silicon substituted for carbon near the interface of SiO₂ with the (112̄0) face of 4H-SiC, on the 4H-SiC side, 6.8 Å from interface 1, site with 4 Si nearest neighbors; DFT-r2SCAN (remark: one site in one model; the same calculation in HSE06 missed its lab check); +1/0 trap level above the valence band edge of 4H-SiC 0.04 eV